| Crystal | Symmetry | System | Functional | Remark | Substitutional energy [eV] |
|---|---|---|---|---|---|
| hexagonal AlLa₃MgS₇ | P6₃ | Cl_S (site 3 of 3), 1/14 substitution | r2SCAN+rVV10 | - | 0.86 |
| tetragonal Cd₄SeTe₄Zn | I4̄m2 | Ga_Cd (next to 4 Te), 1/20 substitution | hybrid DFT (HSE06) | doubtful: it includes the strain energy of another functional's geometry | 1.35 |
| A15 IrNb₃ | - | Al_Ir, 1/8 substitution | r2SCAN-L | doubtful: it includes the strain energy of another functional's geometry | 0.83 |
| tetragonal Mg₂Pt₉Sb | P4/mmm | Li_Mg, 1/8 substitution | r2SCAN+SOC | doubtful: it includes the strain energy of another functional's geometry | 0.91 |
| tetragonal BeCdGeO₄ | I4̄ | Pb_Ge, 1/5 substitution | DFT-PBEsol | - | 3.73 |
| orthorhombic Mg₅PtY | Cmcm | Zn_Pt, 1/6 substitution | DFT (r2SCAN) | - | 2.20 |
| Ru2CoCu4Al | R3m | Pb substituting for Al, 1 in 4 | DFT (LDA) | doubtful: it includes the strain energy of another functional's geometry | 2.50 |
| TiMo2Mn | F-43m | Ni substituting for Mn, 1 in 8 | MACE-MPA-0 (machine-learned potential) | - | 0.28 |
| rhombohedral Hf₃Y₂Zn₂ | R3m | Al_Zn (next to 4 Hf, 4 Y and 3 Zn), 1/8 substitution | DFT-PBEsol | - | -0.04 |
| tetragonal BGa₂Ru₂Y | P4/mmm | Cu_Ru, 1/8 substitution | DFT (r2SCAN) | - | 1.57 |
| monoclinic Mg₃S₅Se₃Zn₅ | Pm | In_Zn (site 4 of 5), 1/10 substitution | MS-PBEl | doubtful: it includes the strain energy of another functional's geometry | 1.70 |
| monoclinic O₅PdTe₂ | C2/c | Nb_Te, 1/8 substitution | vdW-DF3-opt1 | doubtful: it includes the strain energy of another functional's geometry | -4.79 |
| hexagonal SrZn₅ | P6/mmm | K_Sr, 1/6 substitution | SOGGA | doubtful: it includes the strain energy of another functional's geometry | 1.75 |
| orthorhombic Hf₃OZn | Cmcm | In_Zn, 1/6 substitution | DFT (r2SCAN) | - | 0.45 |
| HgZnSe2 | P-4m2 | Ag substituting for Zn, 1 in 8 | BEEF-vdW | - | 1.68 |
| trigonal Mo₃S₂Te₆Ti | P3m1 | Bi_Te (site 1 of 6), 1/24 substitution | DFT (LDA) | doubtful: it includes the strain energy of another functional's geometry | 0.77 |